ZrMoZn4 (space group F-43m), neutral Zn-on-Zr antisite, 24-atom cell by BEEF-vdW → density of states within about 0.4 eV of the Fermi energy 0.763 states/eV per atom
V5RhSi2 (space group P-4m2), Ru substituting for Rh, 1 in 4 by HISS → density of states within about 0.4 eV of the Fermi energy 0.426 states/eV per atom
MoPd9Ag2 (space group P4/mmm), Mg substituting for Ag, 1 in 4 by OFR2 → density of states within about 0.4 eV of the Fermi energy 0.943 states/eV per atom
Zr10Ga3Sb3 (space group P-62m), neutral Ga vacancy, 32-atom cell by BLYP → density of states within about 0.4 eV of the Fermi energy 0.784 states/eV per atom
NbZn (space group P4/nmm) by HSE06 hybrid DFT → density of states within about 0.4 eV of the Fermi energy 0.666 states/eV per atom
CoPt4Ni3Si8 (space group Pm) by r²SCAN-L → density of states within about 0.4 eV of the Fermi energy 0.262 states/eV per atom
Mg14NbBi (space group P-6m2), neutral Mg vacancy (next to 12 Mg), 48-atom cell by DFT (PBEsol) → density of states within about 0.4 eV of the Fermi energy 0.492 states/eV per atom
1T-TaS2 (space group P-3m1), O atom occupying a S lattice site, 25% O by r2SCAN meta-GGA → density of states within about 0.4 eV of the Fermi energy 0.558 states/eV per atom
TiTaSn4 (space group I4/mcm), neutral Sn-on-Ti antisite, 24-atom cell by r2SCAN meta-GGA → density of states within about 0.4 eV of the Fermi energy 0.559 states/eV per atom
Mg8Ag2In (space group Imm2), Cd atom occupying an In lattice site, 1 in 4 by DFT (PBEsol) → density of states within about 0.4 eV of the Fermi energy 0.324 states/eV per atom
Ca3TaO6 (space group R-3) by r2SCAN meta-GGA → density of states within about 0.4 eV of the Fermi energy 0.961 states/eV per atom
Mo3WPt8 (space group C2/m) by DFT (PBEsol) → density of states within about 0.4 eV of the Fermi energy 0.562 states/eV per atom, energy of mixing ΔE_mix (reference states: WPt2 and MoPt2, both in space group Immm) -1.082 meV/atom
Ba5Ag3 (space group Fmmm), neutral Ba self-interstitial, 32-atom cell by HSE06 hybrid DFT → density of states within about 0.4 eV of the Fermi energy 0.829 states/eV per atom
CaPd6Cu6 (space group C2/m) by r2SCAN meta-GGA → density of states within about 0.4 eV of the Fermi energy 0.334 states/eV per atom
ordered Hf0.25Zr0.75Bi (space group Pmmn) by BEEF-vdW → density of states within about 0.4 eV of the Fermi energy 0.610 states/eV per atom
CaCu6Si2 (space group P4/mmm) by HISS → density of states within about 0.4 eV of the Fermi energy 0.214 states/eV per atom